DFT results

DFT-HSE06 gives AlBP<sub>2</sub> (space group #189) a calculated E<sub>g</sub> of 0.00 eV.
HSE06@PBE gives NaAg2SbTe4 (space group I-42m) a calculated E<sub>g</sub> of 0.85 eV.
DFT-PBEsol predicts that Ga4HfGeSi2O14 (space group Cm) has a calculated E<sub>g</sub> of 2.88 eV.
DFT-HSE06 predicts that Ta3VS8 (space group P3m1) has a calculated E<sub>g</sub> of 0.00 eV.
DFT-r2SCAN predicts that Ti<sub>3</sub>CN<sub>2</sub> (space group #12) (-3% (001) biaxial strain) has a calculated E<sub>g</sub> of 0.00 eV.
HSE06@PBE gives ZnSnS<sub>2</sub> (space group #187) (P = 0.5 GPa) a calculated E<sub>g</sub> of 1.09 eV.
DFT-r2SCAN predicts that CuAl2-type Zr<sub>2</sub>Ni (ε<sub>biax</sub> = +3% in the (100) plane, all other strains zero) has a calculated E<sub>g</sub> of 0.00 eV. As measured, unstrained Zr2Ni (I4/mcm) has a band gap of 0 eV (a metal, no gap).
HSE06@PBE predicts that WMoSe<sub>2</sub>Te<sub>2</sub> (space group #156) (-2% (0001) biaxial strain) has a calculated E<sub>g</sub> of 1.05 eV.